- ruthenium (Ru) (space group P6₃/mmc, no. 194), freestanding 1.49-nm-thick (0001)-oriented thin film, 7-monolayer film, J ∥ [1-100], 300 K: r²SCAN (remark: not checked against measurements) ballistic conductance per width (Fermi level shifted by -0.2 eV) 29.0 G₀/nm, ballistic conductance per width (Fermi level shifted by -0.1 eV) 31.2 G₀/nm, ballistic conductance per width (Fermi level shifted by +0.1 eV) 28.7 G₀/nm, ballistic conductance per width (Fermi level shifted by +0.2 eV) 28.8 G₀/nm
- hydrogenated amorphous silicon carbonitride (a-SiCN:H, 39 at.% H, Si₃₆N₂₂C₂₈H₅₄ cell), reaction Si-N + H2S → Si-SH + H-N of one molecule with one Si-N bond, single site selected for low TS energy: bond length 1.77 Å, attacked Si bound to 2 N and 2 C, leaving N bound to 1 H and 2 Si at 116° and 118° to the breaking bond: rev-vdW-DF2 on r²SCAN+rVV10 geometries (remark: barely checked against measurements; the glass is a bond-switching model; probably about 0.2 eV too low, to judge by coupled cluster on molecules; the highest of 2 saddles; the attacked bond doesn't fully break; a higher saddle may lie on the way) transition-state energy (relative to the free gas and the empty glass) 0.11 eV, activation barrier (from the molecule's lowest state beside the bond) 0.54 eV